First-principles data

| formula | space group | functional | result |
|---|---|---|---|
| InNb₅ | P4/mmm | r²SCAN | avg. Bader vol. (Nb) 18.1 Å³; avg. Bader vol. (In) 21.2 Å³ |
| F₈H₂KRh | P-1 | r²SCAN+rVV10 shifted to the HSE06 gap | static refractive index n(0) 1.64; clamped-ion dielectric permittivity ε(∞) 2.69; refractive index at a wavelength of 589 nm 1.71; long-wavelength refractive-index anisotropy 0.134; Δn(589 nm) 0.174; direct-transition absorption onset at α = 1 × 10⁴ cm⁻¹ 3.08 eV |
| BiCTi₆ | R-3m | r²SCAN | unscreened plasma energy of the conduction electrons 2.48 eV; minimum Drude plasma frequency over polarization directions 2.17 eV; energy of the lowest plasmon mode 16.77 eV; opaque-surface solar absorptance α_sol 45 %; visible transmittance T_vis at a film thickness of 10 nm 18 %; spectral width of the indefinite-permittivity range 0.00 eV |
| C₁₂H₁₁AgF₃N₃O₃S₂ | P-1 | r²SCAN+rVV10 | mean Bader effective charge Q_B of Ag 0.62 e; mean Bader effective charge Q_B of C 0.40 e; mean Bader effective charge Q_B of O -1.40 e; mean Bader effective charge Q_B of N -1.29 e; mean Bader effective charge Q_B of H 0.09 e; mean Bader effective charge Q_B of S 1.83 e |
| MnNpSe₃ | Cmcm | r²SCAN | μ_Mn 4.22 μ_B; μ_Np 3.35 μ_B |
| C₆H₁₆GeI₂P₂ | P-1 | r²SCAN+rVV10 | electron effective mass at 16° from [101] 0.53 m₀; electron effective mass at 20° from [1−10] 1.4 m₀; electron effective mass at 29° from [11−1] 3.1 m₀ |
| InMgSc | P6₃/mmc | r²SCAN | elastic constant C11 126 GPa; elastic constant C12 36.7 GPa; elastic constant C13 32.9 GPa; elastic constant C33 110 GPa; elastic constant C44 45.4 GPa |
| Pd3HgH | Pm-3m | r²SCAN | mean Bader effective charge Q_B of Pd -0.01 e; mean Bader effective charge Q_B of Hg 0.15 e; mean Bader effective charge Q_B of H -0.10 e |
| Nb2Co2Al | P4/mbm | r²SCAN | elastic shear modulus 84.8 GPa; Young's modulus E 219 GPa; Poisson's ratio 0.29; theoretical density 7.57 g/cm3; modulus of hydrostatic compression 178 GPa; elastic anisotropy (universal index) 0.12 |
| RbCrSe2 | R-3m | r²SCAN+rVV10 shifted to the HSE06 gap | static refractive index n(0) 2.67; clamped-ion dielectric permittivity ε(∞) 7.11; refractive index at a wavelength of 589 nm 3.32; long-wavelength refractive-index anisotropy 0.276; Δn(589 nm) 0.598; direct-transition absorption onset at α = 1 × 10⁴ cm⁻¹ 2.13 eV |
| Au7Sn2Ge2 | C2/m | r²SCAN | imaginary dielectric function ε_2 (interband only) at 0.5 eV 125; imaginary dielectric function ε_2 (interband only) at 0.75 eV 88; imaginary dielectric function ε_2 (interband only) at 1 eV 65; imaginary dielectric function ε_2 (interband only) at 1.25 eV 50; imaginary dielectric function ε_2 (interband only) at 1.5 eV 37; imaginary dielectric function ε_2 (interband only) at 2 eV 23 |
| Ta5Pt3 | Cmmm | r²SCAN | density of states at the Fermi level 0.73 per eV per atom |